Computed values

Compound & Space group & observed & Method & Bulk modulus in the random-phase approximation [GPa] \\
\hline
ZrSi2 & Cmcm & - & the RPA on the bulk modulus (on r²SCAN's orbitals) & 131.6 \\
Ni4ZnAl3 & Pmmm & - & the RPA on the bulk modulus (on r²SCAN's orbitals) & 149.3 \\
Y$_4$AsS$_3$ & R-3m, #166 & - & the RPA on the bulk modulus (on r²SCAN's orbitals) & 96.9 \\
Sc$_5$O$_7$ & C2/m, #12 & - & the RPA on the bulk modulus (on r²SCAN's orbitals) & 204 \\
NiCuAl & Cmcm, #63 & - & the RPA on the bulk modulus (on r²SCAN's orbitals) & 145 \\
AlSb & F-43m & bulk modulus 58.2 GPa (zincblende) & the RPA on the bulk modulus (on r²SCAN's orbitals) & 58.3 \\
Ti$_6$O & P-31c, #163 & - & the RPA on the bulk modulus (on r²SCAN's orbitals) & 136 \\
theta-Ni$_2$Si & - & Ni2Si (orthorhombic Pbnm, Pnma): bulk modulus 147 GPa (x-ray diffraction) & the RPA on the bulk modulus (on r²SCAN's orbitals) & 208 \\
BaZn(BO3)F & P-6 & - & the RPA on the bulk modulus (on r²SCAN's orbitals) & 93.5 \\
Sc2ZnN & P63/mmc & - & the RPA on the bulk modulus (on r²SCAN's orbitals) & 106 \\